DFT results

* H interstitial near the amorphous Al2O3/bixbyite In2O3(001) interface, 4.9 Å into the amorphous Al2O3 from interface 2, bonded to 1 O at charge +1, bonded to 2 Al at charge -1: TASK (remark: one site in one model; a metastable level in HSE06; the same calculation in HSE06 missed its lab check) position of the 0/-1 defect level above the bixbyite In2O3 valence band maximum 1.64 eV